Simulation summary

## Nb2Co2Zn (space group P4/mbm)
r2SCAN meta-GGA results
Co NQCC (absolute value): 55.3 MHz
highest pure quadrupole resonance frequency of cobalt: 11.8 MHz
electric field gradient (EFG) Vzz at zinc nuclei: 3.90 ×10²¹ V/m²
η of the EFG at Zn: 0.00
Zn NQCC (absolute value): 11.5 MHz
highest pure quadrupole resonance frequency of zinc: 3.45 MHz

## GdScS2I2 (space group Pmm2)
r²SCAN+rVV10 results
Sc NQCC (absolute value): 4.85 MHz
highest pure quadrupole resonance frequency of scandium: 1.04 MHz

## Ti2Ta4V (space group P-1)
r2SCAN meta-GGA results
V NQCC (absolute value): 2.03 MHz
highest pure quadrupole resonance frequency of vanadium: 0.418 MHz

## ScCo2RuB (space group P4/mmm)
r2SCAN meta-GGA results
Co NQCC (absolute value): 51.4 MHz
highest pure quadrupole resonance frequency of cobalt: 10.8 MHz
electric field gradient (EFG) Vzz at ruthenium nuclei: -10.3 ×10²¹ V/m²
η of the EFG at Ru: 0.00
Ru NQCC (absolute value): 114 MHz
highest pure quadrupole resonance frequency of ruthenium: 34.3 MHz

## CuPdZr2F11 (space group C2/m)
r2SCAN meta-GGA results
Zr NQCC (absolute value): 36.7 MHz
highest pure quadrupole resonance frequency of zirconium: 11.0 MHz

## C4H4Br2CuN8O6 (space group P21/c)
r²SCAN+rVV10 results
Br NQCC (absolute value): 338 MHz
highest pure quadrupole resonance frequency of bromine: 169 MHz

## LiCr(PO4)(OH) (space group P-1)
r²SCAN+U results
H NQCC (absolute value): 0.246 MHz
highest pure quadrupole resonance frequency of hydrogen: 0.189 MHz
electric field gradient (EFG) Vzz at phosphorus nuclei: -0.89 ×10²¹ V/m²
η of the EFG at P: 0.08

## Sc2HfRh3 (space group Cmmm)
r2SCAN meta-GGA results
Hf NQCC (absolute value): 228 MHz
highest pure quadrupole resonance frequency of hafnium: 48.8 MHz

## Cs2SrV4O12 (space group P4/mmm)
r2SCAN meta-GGA results
Sr NQCC (absolute value): 4.20 MHz
highest pure quadrupole resonance frequency of strontium: 0.700 MHz
electric field gradient (EFG) Vzz at vanadium nuclei: -4.47 ×10²¹ V/m²
η of the EFG at V: 0.36
V NQCC (absolute value): 5.62 MHz
highest pure quadrupole resonance frequency of vanadium: 1.19 MHz

## CsDyZnSe3 (space group Cmcm)
r²SCAN+rVV10 results
Zn NQCC (absolute value): 11.1 MHz
highest pure quadrupole resonance frequency of zinc: 3.31 MHz

## Sr2MnMoN4 (space group Pmmn)
r2SCAN meta-GGA results
Mn NQCC (absolute value): 26.9 MHz
highest pure quadrupole resonance frequency of manganese: 7.78 MHz
electric field gradient (EFG) Vzz at molybdenum nuclei: -10.1 ×10²¹ V/m²
η of the EFG at Mo: 0.03
Mo NQCC (absolute value): 5.39 MHz
highest pure quadrupole resonance frequency of molybdenum: 1.62 MHz

## CsAgHfBr6 (space group P-31c)
r²SCAN+rVV10 results
Br NQCC (absolute value): 103 MHz
highest pure quadrupole resonance frequency of bromine: 54.9 MHz